Task: estimate the r2SCAN+rVV10 in VASP result for BF3 adsorbate on dimerized Si0.5Ge0.5(100), 2×1 reconstruction, every dimer atom carrying exactly one Cl (molecularly adsorbed at 0.82 per nm²) (remark: not checked against measurements; one random arrangement of the alloy).
Answer: adsorption energy (negative if bound) -0.21 eV

Task: estimate the ωB97M-V//r2SCAN+rVV10 result for Ti(NMe2)4 adsorbed on bare monoclinic ZrO2(-111) (coverage 0.75 per nm², intact) (remark: not checked against measurements).
Answer: adsorption energy (negative if bound) -3.30 eV